Simulation summary

Q: What does DFT-r2SCAN give for AgGa24B7N32 (P1, No. 1) (remark: the magnetic order is undecided)?
A: The net moment is 0.03 μB per atom.

Task: estimate the vdW-DF3-opt2 result for NaSn2P2 (R-3m).
Answer: net moment 0.00 μB per atom